Simulation summary

formula	system	functional	remark	result
interstitial H near the interface of HfO2 on Si(001)	0.9 Å into the Si from interface 1, the upper (001) face of Si against HfO2, bonded to 1 O at charge +1, bonded to 1 Si at charge -1	HISS	one site in one model; one charge is only metastable; its depth differs with its charge; the same calculation in HSE06 missed its lab check	energy of the +1/0 charge transition level above the valence-band maximum of silicon 1.85 eV
V_O near the SiO2/Si(110) interface	interface 2, depth 4.7 Å into a-SiO2, 2 silicon neighbors	DFT-HSE06	one site in one model; a metastable level; this method missed its lab check	energy of the +2/+1 charge transition level above the valence-band maximum of silicon 0.59 eV; Ec − E(+2/+1), Si 0.53 eV; (+2/+1) charge transition level above the a-SiO2 VBM 4.19 eV; E_CBM(a-SiO2) − ε(+2/+1) 3.28 eV
Si dangling bond (backed by three Si) near the interface of HfO2/nitrided SiO2 on Si(001)	d = 0.5 Å into Si, interface 4: lower Si(001)/SiO2	DFT-r2SCAN	one site in one model; the same calculation in HSE06 failed its lab check	energy of the 0/-1 charge transition level above the valence-band maximum of silicon 0.68 eV
an N vacancy near the interface of Si4O5N2 on Si(001)	1.7 Å into the amorphous Si4O5N2 from interface 1, at a site bonded to 3 Si	DFT-HSE06	one site in one model; one charge is only metastable; a lower state of another sort isn't counted; this method missed its lab check	energy of the +1/0 charge transition level above the valence-band maximum of silicon 1.25 eV; Ec − E(+1/0), Si -0.13 eV; (+1/0) charge transition level above the a-Si4O5N2 VBM 3.70 eV; E_CBM(a-Si4O5N2) − ε(+1/0) 2.31 eV
H interstitial near the Si3N4–Si(001) interface	0.5 Å into the Si from interface 1, bonded to 1 N at charge +1, bonded to 1 Si at charge -1	DFT-HSE06	one site in one model; a metastable level; the H stays a proton, with its electrons on the stack's own atoms; its depth differs with its charge; this method missed its lab check	energy of the 0/-1 charge transition level above the valence-band maximum of silicon 0.65 eV; Ec − E(0/-1), Si 0.48 eV; (0/-1) charge transition level above the a-Si3N4 VBM 2.16 eV; E_CBM(a-Si3N4) − ε(0/-1) 2.28 eV